HfZrTi2O8 [I-4m2], (100) surface, 3.4 Å film by PET-OMat-S (machine-learned potential) -> surface energy σ 0.8 J/m²
NiAl3 [R-3m], (11-20) surface, 4.3 Å film by DFT-PBE -> surface energy σ 1.3 J/m²
GeSiO4 (001) surface [P21/c], 4.7 Å thin film by RPBE (remark: doubtful: it includes the strain energy of another functional's geometry) -> surface energy σ 1.1 J/m²
B2 cesium bromide (110) surface, 15.0 Å thin film by DFT-PBE (remark: doubtful: it includes the strain energy of another functional's geometry) -> surface energy σ 0.1 J/m²
hcp copper (11-20) surface, 3.8 Å thin film by EAM (force field) -> surface energy σ 2.2 J/m² [experiment: Cu (Fm-3m): mean surface energy = 1.725 J/m² (crystal-vapour)]
Mg2PCl (11-20) surface [P3m1], 7.9 Å thin film by TPSS (remark: doubtful: it includes the strain energy of another functional's geometry) -> surface energy σ 0.6 J/m²
Ag2NiSn (100) surface [Pmn21], 6.8 Å thin film by PET-OMat-S (machine-learned potential) -> surface energy σ 0.7 J/m²
alpha-cristobalite-like carbon dioxide (100) surface, 6.0 Å thin film by MACE-MPA-0 (machine-learned potential) -> surface energy σ -0.7 J/m²
2H-zinc sulphide (11-20) surface, 3.8 Å thin film by PBEsol+D3(BJ) (remark: doubtful: it includes the strain energy of another functional's geometry) -> surface energy σ 0.7 J/m²
Mo3Sn [P63/mmc], (0001) surface, 4.7 Å film by DFT-PBEsol -> surface energy σ 1.7 J/m²
SrSnP [P4/nmm], (100) surface, 10.8 Å film by PET-OMAD-S (machine-learned potential) -> surface energy σ 0.7 J/m²
PdPTe (010) surface [Cm], 5.4 Å thin film by DFT (LDA) -> surface energy σ 0.9 J/m²